DFT results

gas-phase reaction PtF3 → PtF2 + F | ωB97M(2)//PBE0-D3(BJ) (remark: not checked against measurements; spin-orbit coupling is treated only roughly) | molar reaction enthalpy at 298 K 223.8 kJ mol⁻¹
homogeneous gas reaction MoOCl3 + SiH4 → MoH(SiH3O)Cl3 (addition route) | CCSD(T)//ωB97X-D3(BJ) (remark: not checked against measurements) | ΔH of reaction at 298 K -18.9 kJ mol⁻¹
gas-phase reaction AlMe2(NHtBu) → AlMe2(NH2) + Me2C=CH2 | ωB97M-V//PBE0-D3(BJ) (remark: not checked against measurements) | enthalpy change of the reaction at 298 K 56.9 kJ mol⁻¹ | Gibbs free energy change of the reaction at 298 K and 1 bar 3 kJ mol⁻¹ | Gibbs free energy change of the reaction at 500 K and 1 bar -35 kJ mol⁻¹ | Gibbs free energy change of the reaction at 700 K and 1 bar -72 kJ mol⁻¹
gas-phase reaction ZnEt2 → ZnHEt + C2H4 | CCSD(T)//PBE0-D3(BJ) (remark: not checked against measurements) | enthalpy change of the reaction at 298 K 105.9 kJ mol⁻¹
the gas-phase reaction SnMe3(OiPr) → SnHMe3 + Me2CO | ωB97M-V//PBE0-D3(BJ) (remark: not checked against measurements) | enthalpy change of the reaction at 298 K 80.1 kJ mol⁻¹ | Gibbs free energy change of the reaction at 298 K and 1 bar 30 kJ mol⁻¹ | Gibbs free energy change of the reaction at 500 K and 1 bar -5 kJ mol⁻¹ | Gibbs free energy change of the reaction at 700 K and 1 bar -41 kJ mol⁻¹
gas-phase abstraction Ru(EtCp)(dmpd) + H → Ru(CH3C(CH2)CHC(CH2)CH2)(EtCp) + H2, dmpd: 2,4-dimethylpentadienyl | r2SCAN-D4//ωB97X-D3(BJ) (remark: the same calculation in ωB97M-V missed its lab check on transition metals' reaction enthalpies) | ΔH of reaction at 298 K -48.8 kJ mol⁻¹
gas-phase ligand-exchange reaction Pt(CH2CHCH2)2 + SiH2Cl2 → Pt(CH2CHCH2)Cl + SiH2ClCH2CHCH2 | PW6B95-D3(BJ)//ωB97X-D3(BJ) (remark: not checked against measurements) | ΔH of reaction at 298 K 63.3 kJ mol⁻¹
gas-phase reaction Al(CH3CH(CH3)O)Cl2 → Al(CH3CH(CH3)O)Cl + Cl | CCSD(T)//PBE0-D3(BJ) (remark: not checked against measurements) | molar reaction enthalpy at 298 K 486.4 kJ mol⁻¹
gas-phase reaction WCl5 + H2 → WHCl4 + HCl | ωB97M-V//PBE0-D3(BJ) (remark: not checked against measurements; spin-orbit coupling is treated only roughly) | enthalpy change of the reaction at 298 K 73.1 kJ mol⁻¹ | Gibbs free energy change of the reaction at 298 K and 1 bar 60 kJ mol⁻¹ | Gibbs free energy change of the reaction at 500 K and 1 bar 51 kJ mol⁻¹ | Gibbs free energy change of the reaction at 700 K and 1 bar 43 kJ mol⁻¹
Pt(PF3)3 + HCl → PtHCl(PF3)3 (gas phase, oxidative addition) | PBE0-D3(BJ)//ωB97X-D3(BJ) (remark: the same calculation in ωB97M-V missed its lab check on transition metals' reaction enthalpies; the path may end in a higher isomer of the product) | ΔH of reaction at 298 K -22.8 kJ mol⁻¹
gas-phase oxidative addition Ir(MeCp) + SiH2Cl2 → Ir(SiH2Cl)(MeCp)Cl | r2SCAN-D4//ωB97X-D3(BJ) (remark: the same calculation in ωB97M-V missed its lab check on transition metals' reaction enthalpies; strong spin-orbit coupling is left out) | ΔH of reaction at 298 K -326.7 kJ mol⁻¹
the gas-phase reaction CoCp(CO)2 + C6H5OH → Co(OC6H5)(CO)2 + CpH, second reactant: a molecular model of a phenolic hydroxyl; surface modeled: an oxidised carbon mask, or a resist | r2SCAN-D4//ωB97X-D3(BJ) (remark: not checked against measurements; a ground state's spin is unsure) | ΔH of reaction at 298 K 159.7 kJ mol⁻¹
reaction of WF6 with SiHCl3 to form W(SiCl3)F5 and HF in the gas phase | r2SCAN-D4//ωB97X-D3(BJ) (remark: not checked against measurements) | ΔH of reaction at 298 K 182.2 kJ mol⁻¹
gas-phase reaction SiCl3I → SiCl3 + I | RPBE//PBE0-D3(BJ) | molar reaction enthalpy at 298 K 252.8 kJ mol⁻¹
gas-phase ligand-exchange reaction NbI5 + SiH2Cl2 → NbClI4 + SiH2ClI | CCSD(T)//ωB97X-D3(BJ) (remark: not checked against measurements) | ΔH of reaction at 298 K 14.8 kJ mol⁻¹
gas-phase reaction TaH3Cp2 → TaH2Cp2 + H | RPBE//PBE0-D3(BJ) (remark: not checked against measurements) | molar reaction enthalpy at 298 K 245.8 kJ mol⁻¹
gas-phase reaction Al(CH3CH(CH2)CH3)2F → Al(CH3CH(CH2)CH3)F + CH3CH(CH2)CH3 | ωB97M-V//PBE0-D3(BJ) (remark: not checked against measurements) | molar reaction enthalpy at 298 K 338.2 kJ mol⁻¹
GeH3 + H2O abstraction channel of the gas-phase GeH4 + OH reaction | r2SCAN-D4//ωB97X-D3(BJ) | ΔH of reaction at 298 K -131.8 kJ mol⁻¹
formation of Sc(N(CH3)2)Cl2 and Al(N(CH3)2)2Cl from ScCl3 and Al(N(CH3)2)3 via gas-phase ligand exchange | ωB97M-V//ωB97X-D3(BJ) (remark: not checked against measurements) | ΔH of reaction at 298 K -1.8 kJ mol⁻¹ | Δ_rG(100 °C, 1 bar) -10.7 kJ mol⁻¹ | Δ_rG(200 °C, 1 bar) -13.0 kJ mol⁻¹ | Δ_rG(300 °C, 1 bar) -15.2 kJ mol⁻¹ | Δ_rG(400 °C, 1 bar) -17.5 kJ mol⁻¹
protonolysis reaction Al(CH3)3 + (CH3)3CNH2 → Al((CH3)3CNH)(CH3)2 + CH4 in the gas phase | PW6B95-D3(BJ)//ωB97X-D3(BJ) | ΔH of reaction at 298 K -101.1 kJ mol⁻¹
gas-phase protolysis Ir(EtCp)(chd) + HCl → Ir(chd)Cl + EtCpH, EtCpH: 1-ethylcyclopentadiene, chd: 1,3-cyclohexadiene | PW6B95-D3(BJ)//ωB97X-D3(BJ) (remark: the same calculation in ωB97M-V missed its lab check on transition metals' reaction enthalpies) | ΔH of reaction at 298 K 104.8 kJ mol⁻¹
gas-phase reaction Hf(NMe2)4 + H2S → Hf(NMe2)3(SH) + HNMe2 | CCSD(T)//PBE0-D3(BJ) (remark: not checked against measurements) | enthalpy change of the reaction at 298 K -39.2 kJ mol⁻¹
reaction of SiCl(CH3)3 with SiH4 to form CH3SiCl(CH3)SiH3 and CH4 in the gas phase | r2SCAN-D4//ωB97X-D3(BJ) (remark: not checked against measurements) | ΔH of reaction at 298 K 7.7 kJ mol⁻¹
gas-phase reaction Al(CH3CH(CH2)CH3)Cl2 → Al(CH3CH(CH2)CH3)Cl + Cl | rev-vdW-DF2//PBE0-D3(BJ) (remark: not checked against measurements) | molar reaction enthalpy at 298 K 475.1 kJ mol⁻¹